Calculated properties

## BaPdP (I41md), (110) surface, 12.4 Å film
rev-vdW-DF2 results
density of states within about 0.2 eV of the Fermi level: 0.551 states/eV per atom

## rhombohedral Ba2TlNbO6 (R-3, no. 148), point defect V_Nb[0], 40-atom simulation cell
DFT-r2SCAN results
mean outward shift of the defect site's first shell of neighbours: 0.193 Å
largest shift of a host atom: 0.273 Å

## rhombohedral CaLaFe2O6 (R32, no. 155), point defect La_Ca[0], 40-atom supercell, referenced to the pure elements
DFT-PBEsol results
remark: doubtful
formation energy: -1.81 eV

## SbAsO3 (P21/c), sheet, 1 layer
rVV10 results
formation energy: -1.31 eV per atom